Relaxed structures from a DFT study of these cases:
- an O vacancy with added S near the interface of amorphous HfO2 on amorphous In2O3
- an O vacancy near the interface of amorphous HfO2 on amorphous In2O3

They can include metastable forms and reference structures, such as a clean host or a free molecule. Learned potentials proposed many of the starting structures, and made any amorphous part.

A periodic cell (Hf40In52O157S, charge +1, net moment 1 μB), relaxed in r2SCAN:
250
Lattice="11 0 0 0 11 0 0 0 26.2338" pbc="T T T"
O 10.884 9.481 0.017
Hf 5.549 5.5 0.333
O 9.539 7.152 0.303
Hf 7.736 8.118 0.256
O 5.841 9.462 0.263
O 10.997 4.551 0.41
O 3.86 6.462 0.533
In 9.833 0.227 0.65
O 1.058 0.824 0.576
O 7.737 0.863 0.745
In 1.782 5.699 0.667
O 2.73 3.683 0.986
O 2.796 9.689 1.121
In 5.738 0.346 1.401
In 0.773 2.89 1.405
In 4.308 8.296 1.441
O 3.79 1.28 1.592
O 6.473 7.186 1.643
O 8.663 9.344 1.692
O 9.905 1.984 1.897
In 10.724 8.343 1.931
In 7.936 2.878 2.057
O 5.572 4.612 2.1
O 1.528 7.297 2.108
In 2.132 0.157 2.465
O 6.108 2.024 2.642
In 4.191 3.072 2.707
O 1.028 4.789 2.878
O 8.261 4.755 2.989
O 0.196 10.206 3.076
O 5.617 10.171 3.23
O 1.381 1.968 3.284
O 4.254 7.508 3.417
In 7.481 9.194 3.362
In 6.5 5.934 3.457
In 10.152 5.341 3.612
In 2.36 6.46 3.818
O 10.048 7.464 3.768
In 10.289 1.437 3.922
O 8.249 2.019 4.104
O 3.504 4.516 4.179
O 7.172 7.57 4.503
O 2.672 10.568 4.508
In 6.334 0.963 4.579
O 4.347 2 4.653
In 1.58 3.617 4.658
O 10.439 3.434 4.751
In 4.225 9.055 4.869
In 0.783 9.596 5.05
O 7.884 10.454 4.951
O 2.232 8.061 5.305
O 6.415 5.001 5.414
In 8.297 3.578 5.542
O 1.277 5.594 5.568
O 10.703 0.475 5.699
O 9.225 5.485 5.667
In 8.961 7.515 5.67
In 4.793 3.714 5.825
In 3.193 0.873 6.144
O 6.685 2.381 6.24
O 5.085 10.683 6.175
O 1.825 2.559 6.437
O 10.357 8.902 6.482
O 4.609 7.908 6.648
In 8.979 10.554 6.676
In 10.76 4.943 7.008
In 2.622 6.737 7.01
In 6.015 6.334 7.146
O 4.173 5.194 7.244
O 7.571 7.888 7.19
O 9.628 3.11 7.423
In 0.322 1.589 7.533
O 4.202 2.334 7.472
O 1.871 10.892 7.612
In 5.99 1.361 7.896
In 5.707 9.325 7.89
O 1.561 5.025 8.137
O 7.39 10.756 8.094
O 10.067 6.465 8.288
O 10.11 0.112 8.402
In 2.959 3.61 8.544
O 7.273 5.139 8.592
O 1.686 7.704 8.587
In 0.364 9.282 8.58
O 4.693 10.947 9.028
In 8.256 7.163 9.088
O 5.932 7.636 9.117
In 8.688 3.498 9.336
O 1.496 2.163 9.361
In 2.647 0.341 9.61
O 6.616 2.374 9.623
In 0.683 6.075 9.702
O 9.547 8.858 9.686
O 10.434 4.373 9.988
In 8.607 10.806 9.991
O 4.033 4.174 10.192
In 6.023 4.48 10.177
O 1.325 9.986 10.451
O 9.319 1.808 10.628
In 5.561 0.819 10.885
O 6.651 10.002 10.877
In 0.346 2.883 11.079
O 7.899 7.302 11.186
In 5.66 7.995 11.17
O 7.823 4.271 11.298
O 3.554 7.424 11.251
O 3.58 1.118 11.357
O 0.442 7.152 11.443
O 1.655 4.724 11.538
O 5.715 5.888 11.742
In 9.668 8.269 11.799
In 1.982 8.597 11.858
In 3.636 5.411 11.956
O 9.02 10.29 12.048
In 8.27 2.592 12.416
O 6.71 1.206 12.526
O 0.948 1.593 12.731
In 7.644 5.862 12.752
O 10.223 3.673 12.876
In 0.196 5.51 12.924
In 3.025 2.24 13.044
O 4.436 3.702 13.13
O 5.815 8.661 13.206
In 7.174 10.253 13.197
In 10.49 0.011 13.282
O 0.184 9.052 13.281
O 9.478 6.792 13.399
O 3.108 9.067 13.554
O 9.246 1.567 14.005
O 7.207 3.546 14.164
O 1.6 3.916 14.23
O 3.944 6.09 14.165
O 3.626 1.022 14.621
Hf 0.111 2.656 14.6
O 6.667 6.072 14.586
O 0.753 6.436 14.724
Hf 4.517 8.089 14.71
O 8.704 9.287 14.654
Hf 5.382 4.342 14.802
In 2.224 10.436 14.808
O 0.476 0.55 15.118
Hf 10.414 8.035 15.096
O 6.864 0.351 15.152
Hf 2.39 5.5 15.506
Hf 7.906 2.223 15.584
O 9.683 3.639 15.652
O 1.18 8.83 15.696
O 6.141 8.452 15.884
O 3.582 3.876 15.961
O 3.825 9.745 16.089
Hf 4.91 0.616 16.192
O 5.876 2.612 16.227
O 9.195 6.542 16.253
O 3.316 7.164 16.354
Hf 8.079 10.087 16.441
Hf 7.12 6.854 16.458
O 9.112 0.854 16.569
O 0.905 2.424 16.619
O 5.684 5.363 16.708
O 10.044 9.4 16.857
Hf 9.369 4.755 17.267
O 1.649 5.03 17.335
Hf 0.042 0.762 17.37
O 8.012 3.249 17.446
Hf 2.244 8.537 17.352
O 6.234 10.761 17.533
Hf 2.574 3.137 17.641
O 3.658 1.108 17.654
O 7.869 8.409 17.741
O 1.46 10.429 17.884
Hf 6.228 3.997 17.999
O 0.615 7.48 18.103
O 7.632 5.63 18.257
O 4.438 3.319 18.563
O 10.565 4.458 18.795
Hf 9.917 8.638 18.785
O 8.558 10.408 18.791
O 10.107 1.569 19.039
O 1.543 1.705 19.013
Hf 6.679 9.668 19.093
O 3.049 9.025 19.199
Hf 1.069 5.827 19.329
S 3.569 6.264 19.306
O 5.939 7.854 19.337
Hf 2.884 0.141 19.365
O 2.166 3.961 19.617
O 9.053 7.215 19.896
Hf 0.256 2.925 20.147
O 6.154 4.433 20.119
Hf 7.145 6.398 20.249
O 4.926 10.307 20.17
O 10.517 9.875 20.264
Hf 8.997 0.574 20.442
Hf 4.183 3.561 20.533
O 7.22 1.737 20.593
O 0.522 7.388 20.649
O 3.793 1.582 20.731
Hf 4.276 8.236 20.706
O 7.289 10.203 21.046
O 0.29 4.89 21.171
O 1.938 10.733 21.233
O 8.473 5.103 21.266
O 9.61 2.458 21.354
O 5.51 6.856 21.537
Hf 5.702 0.687 21.62
Hf 0.868 9.064 21.739
Hf 7.483 3.457 21.811
O 3.261 4.669 21.931
Hf 9.909 6.513 21.855
O 1.145 2.447 21.973
O 7.868 7.542 22.036
O 2.822 8.084 22.066
O 5.419 2.776 22.181
O 9.372 0.1 22.399
O 10.044 8.507 22.66
Hf 2.495 1.034 22.846
O 4.259 10.879 22.766
Hf 8.103 9.531 22.891
Hf 1.361 4.43 22.993
O 6.46 4.813 23.092
O 0.69 6.442 23.184
Hf 10.255 1.766 23.309
Hf 6.515 6.81 23.421
O 6.798 0.319 23.479
O 8.232 2.786 23.523
Hf 4.464 4.392 23.605
O 6.165 8.849 23.59
O 3.034 2.799 23.801
O 1.176 9.013 23.845
O 0.841 0.588 23.851
O 9.257 6.251 23.921
O 10.806 3.637 23.99
O 4.597 6.427 24.001
Hf 2.639 7.282 24.033
O 2.548 5.201 24.455
Hf 5.038 10.272 24.58
Hf 10.494 7.848 24.714
O 8.572 8.971 24.81
O 3.161 0.425 24.892
O 3.536 8.897 24.938
O 9.373 1.104 25.027
Hf 7.451 1.776 25.119
In 9.431 4.7 25.318
O 6.916 6.533 25.439
O 5.029 3.877 25.493
O 5.513 1.114 25.578
O 1.28 7.302 25.615
Hf 1.79 10.097 25.573
In 3.58 2.251 25.876
O 7.873 3.567 26.186

A periodic cell (Hf40In52O157S, charge +2), relaxed in r2SCAN:
250
Lattice="11 0 0 0 11 0 0 0 26.2338" pbc="T T T"
Hf 7.563 8.212 0.039
O 0.043 9.611 0.104
O 1.535 1.087 0.223
Hf 5.377 5.468 0.226
O 9.467 7.177 0.18
O 5.8 9.552 0.282
In 9.523 0.056 0.447
O 10.875 4.611 0.564
O 3.763 6.539 0.56
O 7.585 0.922 0.686
In 1.702 5.763 0.852
O 2.684 3.765 0.962
O 2.89 9.844 1.061
In 0.749 2.846 1.254
In 5.661 0.411 1.425
In 4.289 8.338 1.49
O 3.805 1.377 1.643
O 8.636 9.361 1.556
O 9.953 1.774 1.705
O 6.494 7.449 1.694
In 7.999 2.832 2.013
O 5.512 4.727 2.04
In 10.712 8.469 1.968
O 1.534 7.483 2.174
In 2.217 0.201 2.5
O 6.129 2.111 2.641
In 4.206 3.154 2.704
O 8.262 4.742 2.903
O 1.099 4.97 2.918
O 0.266 10.282 3.121
O 1.374 2.023 3.167
In 7.413 9.092 3.228
O 5.603 10.2 3.215
In 6.537 5.943 3.391
O 4.231 7.546 3.446
In 10.139 5.363 3.523
O 9.899 7.479 3.649
In 10.335 1.361 3.801
In 2.351 6.547 3.881
O 8.32 1.975 4.014
O 3.518 4.531 4.199
In 6.394 0.943 4.532
O 7.099 7.561 4.521
O 2.732 10.603 4.504
O 4.397 2.004 4.64
O 10.449 3.427 4.574
In 1.576 3.65 4.625
O 7.932 10.375 4.84
In 4.276 9.072 4.905
In 0.863 9.689 5.136
O 6.48 4.97 5.366
O 2.264 8.117 5.384
In 8.383 3.557 5.477
O 9.294 5.504 5.615
O 1.329 5.615 5.614
In 8.946 7.544 5.597
O 10.712 0.526 5.673
In 4.84 3.721 5.795
In 3.26 0.908 6.133
O 6.79 2.338 6.189
O 5.143 10.687 6.169
O 1.858 2.578 6.402
O 10.37 8.902 6.445
In 8.994 10.566 6.603
O 4.657 7.901 6.669
In 10.8 5.018 7.022
In 6.083 6.32 7.091
In 2.686 6.746 7.058
O 4.24 5.192 7.243
O 7.618 7.867 7.179
O 9.704 3.152 7.384
In 0.354 1.599 7.507
O 4.268 2.348 7.452
O 1.903 10.89 7.546
In 6.053 1.353 7.848
In 5.768 9.315 7.887
O 7.441 10.742 8.058
O 1.611 5.038 8.172
O 10.122 6.487 8.342
O 10.143 0.099 8.361
In 2.997 3.601 8.519
O 7.332 5.132 8.582
O 1.725 7.709 8.627
In 0.362 9.251 8.565
O 4.736 10.944 8.994
In 8.288 7.166 9.092
O 5.996 7.626 9.116
O 1.537 2.147 9.349
In 8.74 3.497 9.316
In 2.682 0.313 9.56
O 6.675 2.363 9.584
In 0.73 6.064 9.75
O 9.581 8.854 9.709
O 10.473 4.361 10.01
In 8.668 10.805 9.973
In 6.068 4.463 10.145
O 4.077 4.119 10.187
O 1.35 9.986 10.429
O 9.367 1.806 10.621
In 5.614 0.809 10.837
O 6.723 10.006 10.84
In 0.381 2.86 11.087
In 5.702 7.979 11.149
O 7.944 7.299 11.203
O 3.624 1.045 11.329
O 7.853 4.25 11.306
O 3.595 7.415 11.277
O 0.49 7.156 11.496
O 1.675 4.718 11.559
O 5.744 5.862 11.718
In 9.711 8.271 11.825
In 2.03 8.618 11.835
In 3.672 5.368 11.916
O 9.083 10.297 12.057
In 8.311 2.57 12.416
O 6.736 1.202 12.505
In 7.675 5.853 12.737
O 0.967 1.584 12.784
O 10.243 3.666 12.906
In 3.071 2.131 13.011
In 0.228 5.505 12.971
O 4.435 3.639 13.147
O 5.849 8.668 13.157
In 7.212 10.253 13.164
O 9.515 6.784 13.429
O 0.233 9.046 13.363
In 10.495 10.984 13.38
O 3.121 9.097 13.56
O 9.273 1.567 14.045
O 3.946 6.037 14.1
O 7.229 3.48 14.188
O 1.589 3.952 14.253
O 3.629 0.971 14.635
Hf 0.124 2.677 14.621
O 6.66 6.015 14.565
Hf 4.531 8.098 14.653
O 8.746 9.317 14.653
Hf 5.426 4.255 14.788
O 0.734 6.359 14.874
In 2.22 10.375 14.899
O 6.875 0.349 15.147
Hf 10.441 8.019 15.146
O 0.518 0.575 15.218
Hf 2.501 5.5 15.42
Hf 7.928 2.19 15.629
O 9.67 3.635 15.702
O 6.172 8.451 15.815
O 1.184 8.792 15.814
O 3.543 3.811 15.988
O 3.291 7.25 16.137
O 3.871 9.749 16.144
Hf 4.93 0.583 16.181
O 5.875 2.601 16.249
O 9.131 6.522 16.27
Hf 7.078 6.832 16.441
Hf 8.07 10.05 16.45
O 9.138 0.811 16.602
O 0.898 2.521 16.69
O 5.652 5.324 16.683
O 9.992 9.296 16.9
Hf 9.315 4.768 17.288
Hf 0.083 0.761 17.402
O 7.983 3.246 17.507
Hf 2.294 8.441 17.469
O 6.266 10.766 17.509
O 3.613 1.112 17.646
O 2.274 5.302 17.64
Hf 2.648 2.985 17.678
O 7.75 8.374 17.779
O 1.484 10.354 17.921
Hf 6.193 3.999 18.027
O 0.582 7.437 18.179
O 7.547 5.641 18.299
O 4.444 3.253 18.647
S 3.372 6.216 18.621
O 10.695 4.544 18.677
Hf 9.897 8.624 18.845
O 8.543 10.37 18.806
O 1.48 1.612 19.037
O 10.054 1.592 19.021
Hf 6.633 9.668 19.091
Hf 2.863 0.076 19.396
O 3.018 8.977 19.422
Hf 1.073 5.876 19.509
O 5.745 7.921 19.497
O 2.102 3.871 19.654
O 8.958 7.234 19.934
O 4.912 10.535 19.965
Hf 0.19 2.951 20.096
O 6.035 4.499 20.163
Hf 7.016 6.469 20.274
O 10.518 9.901 20.292
Hf 8.942 0.576 20.43
O 7.114 1.693 20.565
Hf 4.072 3.539 20.593
O 0.424 7.404 20.717
O 3.626 1.541 20.924
Hf 4.311 8.511 21.07
O 7.25 10.19 21.054
O 0.181 4.92 21.185
O 9.475 2.531 21.29
O 8.323 5.177 21.329
O 1.975 10.66 21.313
Hf 5.658 0.645 21.6
Hf 7.375 3.457 21.749
O 5.426 6.927 21.716
Hf 0.84 9.048 21.801
O 3.166 4.686 21.934
Hf 9.772 6.564 21.895
O 0.952 2.525 21.985
O 7.764 7.656 22.034
O 2.705 7.92 22.126
O 5.335 2.725 22.179
O 9.288 0.16 22.39
O 4.738 9.926 22.458
O 9.996 8.557 22.69
Hf 2.273 1.136 22.765
Hf 8.106 9.565 22.963
Hf 1.206 4.485 23.053
O 6.366 4.727 23.12
Hf 10.08 1.879 23.308
O 0.461 6.437 23.287
O 8.065 2.725 23.438
O 6.673 0.264 23.483
Hf 6.632 6.669 23.484
Hf 4.352 4.385 23.619
O 0.687 0.652 23.816
O 2.866 2.831 23.83
O 8.95 6.366 23.89
O 1.183 9.027 23.892
O 10.631 3.746 24.044
O 4.674 6.35 24.226
Hf 2.64 7.286 24.158
O 6.551 8.646 24.217
O 3.271 0.282 24.344
O 2.502 5.237 24.414
Hf 5.097 10.18 24.581
Hf 10.492 7.927 24.753
O 8.843 9.314 24.92
O 9.208 1.226 25.006
O 3.567 8.863 25.007
Hf 7.266 1.918 25.125
O 5.352 1.082 25.546
O 4.968 3.771 25.467
In 9.307 4.966 25.495
Hf 1.858 10.224 25.523
O 6.956 6.365 25.579
O 1.229 7.262 25.656
In 3.41 2.175 25.866
O 7.825 3.608 26.178

A periodic cell (Hf40In52O157S, charge +2), relaxed in r2SCAN:
250
Lattice="11 0 0 0 11 0 0 0 26.2338" pbc="T T T"
O 10.86 9.438 0.007
Hf 7.731 8.077 0.244
Hf 5.639 5.399 0.349
O 9.533 7.075 0.257
O 5.849 9.405 0.261
O 0.045 4.523 0.382
In 1.85 5.645 0.546
O 3.941 6.366 0.506
O 1.051 0.773 0.603
In 9.842 0.205 0.678
O 7.735 0.849 0.769
O 2.748 3.634 1.014
O 2.797 9.619 1.136
In 5.742 0.289 1.417
In 0.773 2.876 1.432
In 4.315 8.216 1.397
O 3.793 1.219 1.623
O 6.519 7.1 1.62
O 8.671 9.293 1.671
O 9.897 1.976 1.929
In 10.749 8.278 1.908
O 1.543 7.19 2.036
In 7.918 2.86 2.078
O 5.623 4.536 2.128
In 2.122 0.114 2.47
O 6.113 1.959 2.667
In 4.207 3.027 2.714
O 1.001 4.703 2.891
O 8.278 4.752 2.95
O 0.208 10.134 3.041
O 5.623 10.127 3.245
O 1.36 1.92 3.308
O 4.283 7.461 3.385
In 7.506 9.186 3.355
In 6.513 5.916 3.461
In 10.152 5.316 3.599
In 2.381 6.412 3.761
O 10.092 7.443 3.766
In 10.276 1.468 3.964
O 8.245 2.06 4.144
O 3.523 4.494 4.156
O 7.194 7.559 4.486
O 2.664 10.554 4.522
In 6.331 0.945 4.607
In 1.616 3.579 4.642
O 4.341 1.987 4.67
In 4.227 9.038 4.824
O 10.469 3.432 4.87
O 7.909 10.469 4.922
In 0.769 9.552 5.01
O 2.24 8.035 5.234
O 6.413 4.994 5.425
O 1.323 5.581 5.529
In 8.261 3.589 5.592
O 9.204 5.479 5.618
O 10.707 0.457 5.704
In 8.97 7.504 5.666
In 4.79 3.703 5.831
In 3.196 0.858 6.156
O 5.082 10.671 6.164
O 6.672 2.372 6.27
O 1.836 2.567 6.454
O 10.358 8.896 6.474
O 4.596 7.908 6.627
In 8.971 10.541 6.669
In 10.793 4.888 6.873
In 2.626 6.738 6.951
In 5.999 6.344 7.14
O 4.155 5.198 7.215
O 7.559 7.917 7.158
In 0.31 1.606 7.526
O 4.194 2.332 7.491
O 9.646 3.14 7.498
O 1.866 10.918 7.641
In 5.683 9.351 7.863
In 5.993 1.391 7.953
O 1.515 5.039 8.121
O 7.387 10.765 8.09
O 9.947 6.339 8.2
O 10.093 0.132 8.397
In 2.933 3.636 8.519
O 1.643 7.737 8.49
In 0.41 9.38 8.54
O 7.264 5.153 8.596
O 4.683 10.953 9.045
In 8.223 7.208 9.055
O 5.939 7.669 9.095
O 1.468 2.19 9.358
In 8.805 3.675 9.387
In 0.562 6.209 9.544
In 2.657 0.391 9.633
O 6.567 2.37 9.697
O 9.618 8.827 9.652
In 8.608 10.825 9.972
O 4.016 4.293 10.122
In 6.025 4.453 10.173
O 10.515 4.515 10.238
O 1.345 9.996 10.443
O 9.35 1.869 10.613
In 5.528 0.846 10.928
O 6.656 10.036 10.868
In 0.359 2.836 11.109
In 5.684 8.018 11.146
O 7.939 7.34 11.16
O 3.581 7.441 11.229
O 7.85 4.293 11.286
O 3.55 1.198 11.378
O 0.566 7.046 11.438
O 5.759 5.915 11.711
In 9.75 8.246 11.748
In 2.009 8.603 11.834
O 1.856 4.328 11.906
In 3.68 5.446 11.922
O 9.041 10.271 11.996
In 8.277 2.607 12.41
O 6.733 1.215 12.535
In 7.689 5.896 12.714
O 0.919 1.565 12.787
O 10.219 3.644 12.944
In 0.241 5.444 12.908
In 2.943 2.455 12.994
O 4.529 3.742 13.077
O 5.819 8.689 13.176
O 0.196 9.054 13.237
In 7.193 10.259 13.151
In 10.458 0.016 13.26
O 9.54 6.794 13.364
O 3.118 9.136 13.515
O 9.188 1.545 14.02
O 7.23 3.599 14.149
O 3.972 6.142 14.141
O 1.508 3.929 14.473
O 6.721 6.144 14.541
O 3.537 1.192 14.641
O 8.708 9.302 14.634
Hf 0.055 2.634 14.656
Hf 5.412 4.428 14.734
O 0.81 6.517 14.668
Hf 4.517 8.156 14.678
In 2.225 10.54 14.713
Hf 10.445 8.055 15.05
O 6.777 0.356 15.13
O 0.401 0.529 15.124
Hf 2.414 5.585 15.505
Hf 7.848 2.261 15.576
O 9.646 3.623 15.697
O 1.151 8.977 15.694
O 3.648 3.96 15.858
O 6.158 8.51 15.864
O 3.811 9.843 16.03
Hf 4.886 0.662 16.151
O 5.855 2.649 16.219
O 9.228 6.563 16.246
O 3.265 7.306 16.253
Hf 7.143 6.892 16.414
Hf 7.987 10.088 16.395
O 8.969 0.876 16.581
O 5.71 5.433 16.65
O 0.863 2.282 16.753
O 10.029 9.52 16.856
Hf 10.878 0.561 17.255
Hf 9.341 4.771 17.285
Hf 2.238 8.64 17.333
Hf 2.618 3.085 17.408
O 1.734 5.013 17.36
O 7.98 3.267 17.475
O 6.171 10.785 17.537
O 3.605 1.159 17.662
O 7.884 8.447 17.722
Hf 6.189 4.055 17.966
O 0.579 7.59 18.044
O 1.448 10.571 18.054
O 7.617 5.665 18.235
O 4.362 3.48 18.489
O 10.599 4.519 18.779
Hf 9.866 8.654 18.774
O 8.558 10.467 18.775
S 3.612 6.468 18.983
O 10.416 1.447 19.099
O 3.21 9.133 19.088
Hf 6.687 9.718 19.101
Hf 1.058 5.948 19.257
O 6.005 7.892 19.347
Hf 3.002 0.137 19.415
O 2.041 2.732 19.417
O 2.877 5.238 19.829
O 9.063 7.196 19.874
O 6.118 4.415 20.093
Hf 0.197 2.992 20.212
Hf 7.143 6.375 20.235
O 4.963 10.29 20.229
O 10.46 9.845 20.284
Hf 9.048 0.561 20.459
Hf 4.121 3.494 20.485
O 7.228 1.709 20.597
O 0.523 7.414 20.623
O 3.939 1.51 20.701
Hf 4.313 8.215 20.676
O 7.334 10.195 21.048
O 0.37 4.88 21.122
O 8.489 5.074 21.235
O 1.921 10.779 21.182
O 9.562 2.447 21.349
O 5.476 6.787 21.474
Hf 5.734 0.679 21.668
Hf 0.857 9.088 21.722
Hf 7.467 3.438 21.805
Hf 9.902 6.505 21.843
O 1.077 2.419 22.039
O 3.192 4.402 22.018
O 7.851 7.5 22.02
O 2.808 8.086 21.986
O 5.423 2.756 22.2
O 9.383 0.083 22.413
O 10.037 8.484 22.641
O 4.24 10.898 22.794
Hf 2.456 1.012 22.923
Hf 8.096 9.505 22.887
Hf 1.333 4.404 23.039
O 6.461 4.792 23.085
O 0.704 6.426 23.147
Hf 10.226 1.76 23.343
Hf 6.457 6.789 23.387
O 6.805 0.275 23.518
O 8.192 2.726 23.512
O 6.133 8.828 23.53
Hf 4.469 4.312 23.606
O 1.186 9.012 23.799
O 0.807 0.561 23.896
O 3.011 2.724 23.906
O 9.288 6.236 23.896
O 4.538 6.375 23.881
O 10.735 3.647 23.992
Hf 2.63 7.267 23.967
O 2.516 5.179 24.496
Hf 5.026 10.238 24.581
Hf 10.488 7.835 24.689
O 8.564 8.938 24.796
O 3.143 0.344 24.935
O 3.546 8.83 24.923
O 9.363 1.114 25.069
Hf 7.435 1.768 25.145
In 9.422 4.749 25.376
O 6.889 6.517 25.389
O 5.042 3.814 25.489
O 5.505 1.065 25.6
O 1.302 7.332 25.58
Hf 1.787 10.007 25.604
In 3.576 2.182 25.92
O 7.832 3.597 26.199

A periodic cell (Hf40In52O157S, charge +3, net moment 1 μB), relaxed in r2SCAN:
250
Lattice="11 0 0 0 11 0 0 0 26.2338" pbc="T T T"
O 10.87 9.454 0.019
Hf 7.736 8.099 0.224
Hf 5.607 5.435 0.339
O 9.536 7.134 0.312
O 5.849 9.449 0.271
O 10.995 4.515 0.446
In 1.857 5.585 0.472
In 9.792 0.188 0.63
O 1.057 0.753 0.586
O 3.905 6.389 0.568
O 7.722 0.872 0.739
O 2.718 3.616 0.985
O 2.711 9.53 1.2
In 0.76 2.783 1.296
In 5.752 0.323 1.406
In 4.37 8.26 1.393
O 3.792 1.216 1.594
O 6.5 7.159 1.646
O 8.645 9.351 1.673
O 9.898 1.941 1.891
In 10.669 8.34 1.905
In 7.936 2.864 2.067
O 5.605 4.557 2.116
O 1.466 7.13 2.079
In 2.134 0.122 2.474
O 6.121 1.983 2.667
In 4.203 3.019 2.704
O 1.08 5.008 2.881
O 8.255 4.721 3.076
O 0.216 10.154 3.075
O 1.39 2.009 3.233
O 5.606 10.148 3.241
In 7.47 9.18 3.343
O 4.282 7.499 3.397
In 6.48 5.927 3.459
In 10.148 5.362 3.614
O 10.03 7.471 3.741
In 10.307 1.444 3.919
In 2.472 6.439 3.851
O 8.277 2.017 4.128
O 3.528 4.494 4.163
O 7.146 7.57 4.505
O 2.663 10.566 4.521
In 6.35 0.95 4.597
In 1.617 3.613 4.645
O 4.343 1.991 4.66
O 10.492 3.472 4.68
In 4.25 9.069 4.85
O 7.892 10.427 4.942
In 0.783 9.568 5.054
O 2.256 8.046 5.277
O 6.433 5.006 5.42
In 8.294 3.618 5.511
O 1.34 5.567 5.599
In 8.934 7.522 5.629
O 10.708 0.454 5.687
O 9.295 5.503 5.726
In 4.819 3.7 5.829
In 3.191 0.867 6.151
O 6.692 2.394 6.238
O 5.09 10.687 6.178
O 1.808 2.557 6.432
O 10.36 8.855 6.495
O 4.62 7.912 6.64
In 8.983 10.527 6.67
In 10.838 4.883 7.014
In 2.658 6.735 7.004
In 6.024 6.334 7.148
O 4.192 5.187 7.237
O 7.617 7.832 7.216
O 9.643 3.108 7.4
In 0.316 1.573 7.53
O 4.201 2.323 7.467
O 1.865 10.899 7.631
In 5.996 1.355 7.887
In 5.682 9.335 7.908
O 7.388 10.742 8.078
O 1.596 5.021 8.17
O 10.099 0.102 8.4
O 10.063 6.236 8.524
O 1.631 7.683 8.534
In 2.982 3.592 8.552
O 7.256 5.149 8.605
In 0.381 9.314 8.607
O 4.684 10.956 9.022
O 5.917 7.645 9.123
In 8.196 7.163 9.152
In 8.639 3.496 9.298
O 1.465 2.185 9.363
In 2.643 0.358 9.627
O 6.616 2.382 9.606
O 9.549 8.818 9.661
In 0.898 6.076 9.806
O 10.377 4.483 9.921
In 8.601 10.796 9.978
O 4.015 4.192 10.206
In 6.005 4.488 10.199
O 1.34 9.981 10.454
O 9.343 1.862 10.589
In 5.565 0.819 10.88
O 6.653 10.006 10.851
In 0.318 2.901 11.063
O 7.873 7.335 11.224
O 3.498 7.41 11.222
In 5.623 8.007 11.183
O 3.589 1.141 11.343
O 7.816 4.294 11.284
O 1.622 4.743 11.491
O 0.446 7.17 11.477
O 5.7 5.908 11.748
In 9.667 8.277 11.807
In 1.973 8.622 11.91
In 3.632 5.418 11.993
O 9.036 10.312 12.013
In 8.264 2.618 12.403
O 6.73 1.212 12.504
O 0.947 1.618 12.724
O 10.22 3.694 12.807
In 7.627 5.872 12.774
In 3.025 2.235 13.041
In 0.184 5.53 12.958
O 4.419 3.714 13.132
O 5.801 8.69 13.196
In 7.182 10.263 13.193
In 10.471 0.019 13.307
O 0.182 9.07 13.284
O 9.465 6.805 13.407
O 3.121 9.092 13.568
O 9.252 1.605 13.989
O 7.202 3.578 14.15
O 1.571 3.973 14.202
O 3.925 6.113 14.16
O 3.627 1.037 14.621
Hf 0.115 2.673 14.593
O 6.631 6.102 14.594
O 8.72 9.349 14.622
O 0.742 6.468 14.744
Hf 4.529 8.112 14.729
Hf 5.371 4.357 14.813
In 2.228 10.457 14.83
O 6.862 0.378 15.143
O 0.478 0.574 15.117
Hf 10.408 8.062 15.105
Hf 2.383 5.529 15.515
Hf 7.906 2.244 15.572
O 9.685 3.674 15.62
O 1.179 8.852 15.698
O 6.177 8.492 15.869
O 3.564 3.893 15.95
O 3.838 9.76 16.095
Hf 4.913 0.635 16.195
O 5.875 2.636 16.219
O 9.177 6.561 16.249
O 3.322 7.184 16.36
Hf 8.069 10.105 16.433
Hf 7.113 6.869 16.472
O 9.111 0.872 16.556
O 0.899 2.454 16.604
O 5.678 5.373 16.718
O 10.026 9.395 16.841
Hf 9.376 4.77 17.256
O 1.643 5.049 17.34
Hf 0.039 0.793 17.37
O 8.021 3.268 17.428
Hf 2.232 8.55 17.359
O 6.238 10.785 17.531
O 3.65 1.128 17.649
Hf 2.57 3.155 17.64
O 7.862 8.425 17.749
O 1.449 10.448 17.875
Hf 6.233 4.003 18.002
O 0.606 7.494 18.107
O 7.634 5.638 18.26
O 4.433 3.338 18.558
O 10.561 4.47 18.798
Hf 9.9 8.65 18.777
O 8.557 10.425 18.786
O 10.098 1.584 19.042
O 1.532 1.726 19.002
Hf 6.676 9.685 19.09
O 3.032 9.046 19.201
Hf 1.064 5.838 19.329
S 3.567 6.273 19.29
O 5.936 7.868 19.332
Hf 2.877 0.161 19.358
O 2.163 3.975 19.628
O 9.056 7.222 19.901
Hf 0.245 2.937 20.149
O 6.152 4.438 20.122
Hf 7.146 6.405 20.239
O 4.921 10.319 20.166
O 10.509 9.878 20.264
Hf 8.992 0.581 20.443
Hf 4.172 3.578 20.528
O 7.214 1.744 20.601
O 3.798 1.597 20.719
O 0.527 7.386 20.661
Hf 4.272 8.247 20.683
O 7.284 10.208 21.049
O 0.28 4.891 21.186
O 1.93 10.75 21.23
O 8.466 5.111 21.268
O 9.602 2.465 21.363
O 5.503 6.859 21.525
Hf 5.69 0.699 21.612
Hf 0.86 9.076 21.725
Hf 7.481 3.465 21.812
Hf 9.908 6.514 21.85
O 1.137 2.451 21.98
O 3.248 4.667 21.96
O 7.867 7.541 22.045
O 2.826 8.1 22.057
O 5.41 2.786 22.189
O 9.367 0.101 22.403
O 10.049 8.505 22.664
O 4.252 10.888 22.773
Hf 2.473 1.023 22.853
Hf 8.104 9.528 22.886
Hf 1.354 4.422 22.993
O 6.457 4.809 23.106
O 0.709 6.443 23.196
Hf 10.25 1.766 23.309
Hf 6.482 6.812 23.397
O 6.793 0.328 23.489
O 8.234 2.812 23.541
Hf 4.473 4.364 23.603
O 6.17 8.849 23.602
O 3.037 2.777 23.817
O 1.186 9.011 23.842
O 0.824 0.586 23.855
O 9.286 6.238 23.932
O 10.82 3.626 24.02
O 4.567 6.408 23.972
Hf 2.644 7.284 23.998
O 2.522 5.186 24.509
Hf 5.036 10.272 24.566
Hf 10.501 7.832 24.701
O 8.588 8.969 24.809
O 3.144 0.374 24.921
O 9.362 1.12 25.037
O 3.553 8.863 24.965
Hf 7.437 1.78 25.108
In 9.427 4.678 25.319
O 6.903 6.53 25.422
O 5.029 3.846 25.497
O 5.504 1.097 25.584
O 1.306 7.327 25.63
Hf 1.796 10.024 25.593
In 3.596 2.206 25.867
O 7.841 3.595 26.216
